Simulation summary

[r2SCAN+rVV10 with HSE06 band edges] film of Li2Te(111) (Fm-3m) on Na2Se(111) (Fm-3m): valence band offset ΔEv (positive if lower in Na2Se) = 0.261 eV, conduction band offset ΔEc (positive if lower in Na2Se) = 0.234 eV
[r2SCAN+rVV10] Ru4Si3(001) (Pnma) on Th2N2Te(102) (I4/mmm): minimum distance across the interface d_min = 1.77 angstrom, interfacial dipole = 1.50 eV
[r2SCAN+rVV10 with HSE06 band edges] MgTe(10-10) (P63mc) covered by Ti(10-10) (P63/mmc) (remark: this method failed a lab check: a barrier's change between two metals on one substrate): n-type Schottky barrier height = 0.814 eV, p-type Schottky barrier height = 2.30 eV
[r2SCAN+rVV10] Ti(0001) (P63/mmc) on ZrO2(001) (P42/nmc) (remark: this method failed a lab check: work of separation): work per unit area to separate the interface into two free surfaces = 3.34 J/m^2
[r²SCAN] Fe5Co4B2 (I41/amd): computed band gap Eg = 0.00 eV
[r²SCAN] tungsten monoboride (Fm-3m): magnetic moment per atom = 0.00 μ_B/atom
[r2SCAN+rVV10] Hf2Te(001) (C2/m) on Pd7Se2(001) (P21/c): work per unit area to separate the interface into two free surfaces = 2.01 J/m^2, minimum distance across the interface d_min = 2.55 angstrom, contact potential difference V_CPD = -1.45 eV
[r2SCAN+rVV10] LuS(100) (Fm-3m) on MgO(100) (Fm-3m) (remark: this method failed a lab check: work of separation): work per unit area to separate the interface into two free surfaces = 0.538 J/m^2
[r²SCAN] Pt10In3Sn3 (R3m): average volume per atom = 19.3 A^3/atom
[r2SCAN+rVV10] Li2S(111) (Fm-3m) on LiF(100) (Fm-3m): work per unit area to separate the interface into two free surfaces = 0.338 J/m^2, minimum distance across the interface d_min = 2.00 angstrom, interfacial dipole = 0.336 eV
[r²SCAN] MgZr3N (Pm-3m): bulk modulus K = 133 GPa
[r²SCAN] aluminum antimonate (I41md): shear modulus = 131 GPa, elastic modulus (E) = 329 GPa